Computed values

r²SCAN predicts that Ba₂AuSn₃ (space group Fmmm) has a formation energy from the elements of -0.76 eV/atom.

r²SCAN gives Nb₂Pd₃Se₈ (space group Pbam) a formation energy from the elements of -0.73 eV/atom.

r²SCAN gives Ag₇CuF₁₂ (space group R3̄) a formation energy from the elements of -1.28 eV/atom.

r²SCAN predicts that BaCoCm₂S₅ (space group I4/mcm) has a formation energy from the elements of -1.93 eV/atom.